Crystal	Symmetry	System	Method	Remark	Result
α-cristobalite SiO2(101) with 4.9 single silanols per nm²	-	band of the symmetric N-C stretch of CH3 bonded to N (one mode per cell) at the reacting site after the step O-Hf(C5H5)(NMe2)2* → O-HfH(C5H5)(NMe2)* + MeN=CH2 (earlier: HfCp(NMe2)3 binds at O-H and loses NMe2 as HNMe2), 1.6 nm² cell	DFT-PBEsol	the product may have lower forms	mean length of the bonds involved in the stretch 1.451 angstrom
clean rutile SnO₂(110) slab	-	ordered monolayer of the carboxylic acid C12H24O3 (R-COOH → RCOO* + H*, R = 11-hydroxyundecyl, H* on a surface anion), molecules packed at 4.66 per nm², 2 to a cell	BEEF-vdW on rev-vdW-DF2 geometries	not checked against measurements; sensitive to the slab's thickness; not every molecule is bonded to the surface; protons moved, so the layer isn't quite the equation's product	per-molecule reaction energy ΔEr (from the uncoated surface and gaseous reactant, ΔEr < 0 favorable) -2.21 eV
4H-SiC	P63mc	Al on Si's site next to interstitial F, 4H polytype, charge -1, spin 1/2, on the hexagonal site of Si, about C1 symmetry, nucleus: C with 4 Si at 1.88 to 1.89 Å, 2.8 Å from the atom with the most spin	PBEsol on HSE06 geometries	this charge is never the stable one	carbon-13 contact hyperfine coupling 16.2 MHz; ¹³C anisotropic hyperfine parameter b (A∥ = a + 2b) 6.98 MHz; Voronoi atomic spin population ρ 0.066 electrons
elementary step SiH₂Cl₂* → SiHCl₂* + H* on the Si termination of TaSi₂(101̄2) at 9.2 nm⁻² Cl precoverage	-	lateral cell area: 1.53 nm²	harmonic transition-state theory on rev-vdW-DF2	this method missed its lab check on clean surfaces' barriers; the layer has a lower arrangement that the search missed; the barrier may be too high, as the path starts above the reactants' lowest state; the surface itself rearranges; counts from the reactant's rearranged layer; the top may be too high, as its layer is in a higher form than the reactant's; may include a further rebuilding of the surface; the layer is metastable	log10(sr) at 300 °C, with sr the reactive sticking coefficient without blocking by the layer -22.3